{"formula": "WMoS2Se2", "sg": "P3m1", "xc": "GGA-PBE", "electron effective mass [m_e]": 0.54}
{"formula": "AlF3", "sg": "Pm-3m", "case": "+1% biaxial strain in the (001) plane", "xc": "GGA-PBEsol", "electron effective mass [m_e]": 0.55}
{"formula": "Al1 Ga1 In4 S3 Se3", "sg": "Cm", "case": "+2% biaxial strain in the (001) plane", "xc": "r2SCAN+D3(BJ)", "remark": "doubtful", "electron effective mass [m_e]": 0.26}
{"formula": "Hf1 O6 Sr2 Zr1", "sg": "Amm2", "xc": "GGA-PBE", "electron effective mass [m_e]": 0.66}
{"formula": "TiS₂ (titanium disulphide)", "sg": "I4̄2d", "xc": "GGA-PBEsol", "electron effective mass [m_e]": 1.29, "measured": "TiS2 (C6 (CdI2 type), P-3m1): electron mass 1.5 m_e (9e+20 carriers per cm³, 298 K, n-type, slightly Ti-rich)"}
{"formula": "Sc2O2Se", "sg": "I4/mmm", "xc": "AM05", "electron effective mass [m_e]": 3.15}
{"formula": "Cs2 Ga2 O3 S1", "sg": "R3̄m", "xc": "DFT-LDA", "electron effective mass [m_e]": 0.23}
{"formula": "Ge1 Hf1 O8 Si1 Zr1", "sg": "I4̄", "case": "+1.6% biaxial strain in the (001) plane, other dimensions held", "xc": "GGA-PBE", "remark": "doubtful", "electron effective mass [m_e]": 1.64}